Calculations on BaLiTeF (P4/nmm) (-0.8% biaxial strain in the (110) plane) with PBEsol yield a cell parameter a of 4.464 Å, a unit-cell parameter c of 9.539 Å, a ρ_calc of 5.082 g/cm³, an avg. NN distance r_NN of 2.704 Å, a shortest Ba nearest-neighbour distance of 2.643 Å and a longest Ba bond length in the first coordination shell of 2.643 Å. With PBEsol, we obtain for Cu4BiAs3S4 (Pm) (-0.8% biaxial strain in the (001) plane) a cell parameter a of 5.370 Å, a b lattice parameter of 3.829 Å, a unit-cell parameter c of 11.58 Å, a ρ_calc of 5.694 g/cm³, an avg. NN distance r_NN of 2.284 Å and a shortest As nearest-neighbour distance of 2.283 Å. Calculations on Sr2CrAsO6 (Fm-3m) with PBE+U yield a cell parameter a of 7.768 Å. With PBE+D3(BJ), we obtain for trigonal BiSb5Te6 (P3m1, No. 156) (+1% [11-20] uniaxial strain) a cell parameter a of 4.320 Å, a unit-cell parameter c of 23.32 Å, a ρ_calc of 6.936 g/cm³, an avg. NN distance r_NN of 3.032 Å, a shortest Te nearest-neighbour distance of 3.008 Å and a longest Te bond length in the first coordination shell of 3.387 Å.